DFT results

| compound | symmetry | case | theory | result |
|---|---|---|---|---|
| Sn5Ge4Si | Imm2 | at 4 GPa | PET-OMat-S (machine-learned potential) | volume 27.4 Å³/atom |
| CIn2N2O2 | #194 | - | DFT-PBEsol | electron effective mass 0.41 m_e |